According to r²SCAN, H_i–La_Hf in ordered Hf0.5Zr0.5O2 [Pc, No. 7] (polar orthorhombic phase, Hf and Zr in alternate (001) planes, charge 0, C1 symmetry) has a bond length H-O (at the defect) of 0.972 Å, a distance H···O (to the nearest acceptor that the defect's H faces) of 1.925 Å and a net spin moment of 0 μB.
At the HSE06 at r2SCAN's lattice level, H_i–Al_Si in α-quartz SiO2 [P3221, No. 154] (charge 0, C1 symmetry) shows a bond length H-O (at the defect) of 0.976 Å and a distance H···O (to the nearest acceptor that the defect's H faces) of 2.189 Å.
According to PBEsol at r2SCAN's lattice, H_i–Ca_Al in corundum (Al2O3) (charge +2, C1 symmetry) has a bond length H-O (at the defect) of 1.012 Å and a distance H···O (to the nearest acceptor that the defect's H faces) of 1.697 Å.
At the r²SCAN level, O_i–H_i in o-HfO2 [Pca21, No. 29] (charge +1, at a 3-fold site of O, C1 symmetry) (remark: the structure may be metastable in r2SCAN) shows a bond length H-O (at the defect) of 0.970 Å, a distance H···O (to the nearest acceptor that the defect's H faces) of 2.108 Å, a bond length O-O (at the defect) of 1.450 Å and a net spin moment of 0 μB.
At the RPBE at r2SCAN's lattice level, Mg on Zn's site next to interstitial H in wurtzite ZnO [P63mc] (charge +1, Cs symmetry) shows a bond length H-O (at the defect) of 0.971 Å, a distance H···O (to the nearest acceptor that the defect's H faces) of 2.489 Å and a mean distance from Mg to 4 O neighbours (for the defect's Mg) of 1.955 Å.
According to HSE06 at r2SCAN's lattice, B on Mg's site next to interstitial H in MgO [Fm-3m] (charge +2, Cs symmetry) has a bond length H-O (at the defect) of 0.970 Å, a distance H···O (to the nearest acceptor that the defect's H faces) of 2.311 Å and a mean distance from B to 3 O neighbours (for the defect's B) of 1.395 Å.
At the PBEsol at r2SCAN's lattice level, H_i–Al_In in bixbyite In2O3 [Ia-3, No. 206] (charge +1, C1 symmetry) shows a bond length H-O (at the defect) of 1.001 Å, a distance H···O (to the nearest acceptor that the defect's H faces) of 1.809 Å and a mean distance from Al to 2 O neighbours (for the defect's Al) of 1.935 Å.
At the PBEsol at r2SCAN's lattice level, H_i–Fe_Ga in monoclinic Ga2O3 (charge +1, at a 6-fold site of Ga, Cs symmetry) shows a bond length H-O (at the defect) of 1.115 Å and a distance H···O (to the nearest acceptor that the defect's H faces) of 1.334 Å.
According to PBEsol at r2SCAN's lattice, H_i–V_Si in hafnon (HfSiO4) (charge -3, C1 but nearly Cs symmetry) has a bond length H-O (at the defect) of 1.008 Å and a distance H···O (to the nearest acceptor that the defect's H faces) of 1.815 Å.